When Ta3Nb2 [R-3m] is calculated with r2SCAN meta-GGA, the electronic density of states near the Fermi level (within about 0.2 eV) is 1.258 states/eV per atom.
When Hf2MnFeRu4 [#139] (keeping the Ta2MnFeRu4 lattice) is calculated with HSE06 hybrid DFT, the electronic density of states near the Fermi level (within about 0.2 eV) is 0.380 states/eV per atom, the spin polarisation in the vicinity of the Fermi level is 56.68 % and the largest single-site spin moment (m_max) is 4.015 μ_B.